Computed values

RPBE at r2SCAN's lattice gives the H-Be pair (H<sub>i</sub>–Be<sub>B</sub>) in cubic boron nitride (defect charge 0, Cs point symmetry) a bond length H-N (at the defect) of 1.034 Å, a distance H···N (to the nearest acceptor that the defect's H faces) of 1.677 Å and a bond length Be-H (at the defect) of 1.391 Å.

HSE06 at r2SCAN's lattice gives the H-Be pair (H<sub>i</sub>–Be<sub>Al</sub>) in AlN (aluminium nitride) (q = 0, C3v) a bond length H-N (at the defect) of 1.012 Å, a distance H···N (to the nearest acceptor that the defect's H faces) of 2.45 Å and a mean distance from Be to 3 N neighbours (for the defect's Be) of 1.719 Å.